Simulation summary

Compound, System, Functional, Remark, "Si–Cl distance in the transition state, breaking bond [Å]", "Rigid-slab imaginary frequency at the first-order saddle point, given as a positive number [1/cm]", net Bader charge of the adsorbate at the transition state [e], ZPE correction to the forward barrier [eV]
elementary step SiCl4* → SiCl3* + Cl* on the Ni/Si-terminated NiSi(111) surface precovered by 0.6 iPr-dad nm⁻², "1.54 nm² cell, iPr-dad: 1,4-diisopropyl-1,4-diazabutadiene", rev-vdW-DF2, the saddle is mainly another motion than the bond's breaking, 2.09, 98, -0.32, -0.03